Simulation summary

S6ScTm3 (space group C2/m)
functional: DFT-r2SCAN
G-modulus: 39 GPa
Young's modulus E: 95 GPa

titanite-type MnO5Si2
functional: r2SCAN+U
G-modulus: 72 GPa
Young's modulus E: 187 GPa

CoNdSb2 (space group P4/nmm)
functional: DFT-r2SCAN
G-modulus: 41 GPa
Young's modulus E: 105 GPa

MnSe2 (space group Pnnm)
functional: DFT-r2SCAN
G-modulus: 28 GPa
Young's modulus E: 70 GPa

MgO3Tc (space group R3c)
functional: DFT-r2SCAN
G-modulus: 100 GPa
Young's modulus E: 258 GPa

BrI2Zr (space group C2/m)
functional: r2SCAN+D4
G-modulus: 8 GPa
Young's modulus E: 21 GPa

C11Co2NiTi11 (space group P4/mmm)
functional: DFT-r2SCAN
G-modulus: 163 GPa
Young's modulus E: 399 GPa

CoF12Rh2 (space group R-3)
functional: r2SCAN+U+rVV10
G-modulus: 17 GPa
Young's modulus E: 42 GPa

AsFrK2 (space group Fm-3m)
functional: DFT-PBEsol
G-modulus: 7 GPa
Young's modulus E: 19 GPa

Al4CuMg (space group Cmcm)
functional: DFT-r2SCAN
G-modulus: 41 GPa
Young's modulus E: 107 GPa

Be3C3Sc2 (space group P63/mmc)
functional: DFT-r2SCAN
G-modulus: 161 GPa
Young's modulus E: 371 GPa

CrFe2LuO6 (space group P1)
functional: r2SCAN+U
G-modulus: 93 GPa
Young's modulus E: 243 GPa